Computed values

When the surface reaction CH<sub>3</sub>C(CH<sub>3</sub>)OH_ads → CH<sub>3</sub>C(CH<sub>2</sub>)OH_ads + H_ads on single-crystal Ir(111) is calculated with harmonic transition-state theory on rev-vdW-DF2 (remark: this method missed its lab check on barriers), the log10 of the forward rate constant in s⁻¹ (200 °C) is 8.8, the log10 of the forward rate constant in s⁻¹ (300 °C) is 9.5, the log10 of the forward rate constant in s⁻¹ (400 °C) is 10.0 and the log10 of the backward rate constant in s⁻¹ (300 °C, per site at unit coverages) is 6.1. When cobalt interstitial in hydrogenated silicon nitride glass (SiN:H), 20 at.% hydrogen (total charge 0, sample mean over the set of cells) is calculated with DFT (r2SCAN) (remark: the glass is a bond-switching model), the Bader charge of Co (at the start of migration) is 0.20 e, the net spin moment (at the start of migration) is 1 μB, the distance from Co to its nearest atom (at the start of migration) is 1.55 Å and the strain energy of the glass (at the start of migration) is 2.98 eV. When rutile TiO2 with 1 Mg for Ti and 1 O vacancy in 8 formula units (lowest arrangement found, (110) film clamped to the lattice of MoO2, space group P1, the ideal rutile cell's axes a ≤ b) is calculated with DFT (LDA) (remark: the same calculation in r2SCAN+rVV10 missed its lab check; for one orientation of the dopants; the cell is polar, so this may be a frozen ferroelectric's response; r2SCAN+rVV10 missed a lab check of how strain shifts anatase's soft mode; undoped rutile TiO2 comes out much too soft), the soft-mode frequency along a is 117 cm-1, the soft-mode frequency along b is 117 cm-1, the soft-mode frequency along c is 156 cm-1, the soft-mode share of the ionic permittivity along a is 0.15, the soft-mode share of the ionic permittivity along b is 0.15 and the soft-mode share of the ionic permittivity along c is 0.22. When the step c-[CH<sub>2</sub>CH<sub>2</sub>CHCHCH](ad) → CpH(ad) + H(ad) on the (111) facet of Mo is calculated with rev-vdW-DF2 (remark: this method missed its lab check), the activation barrier from the adsorbed reactant is 0.20 eV.